{"compound": "ZnBaGe", "space_group": "P6_3/mmc", "method": "rMGGAC", "calculated E_g [eV]": 0.00}